r²SCAN+rVV10 run on amorphous Y2O3, reaction Y-O + HCl → Y-Cl + H-O of one molecule with one Y-O bond, at one 2.22 Å bond picked as typical, with the attacked Y bonded to 6 O, and the leaving O to 4 Y at angles of 104°, 106° and 135° to the bond, before the molecule comes (remark: a learned potential made the glass) finished: net Bader charge of the yttrium atom under attack = 2.21 e, Bader charge q(O) of the leaving atom = -1.44 e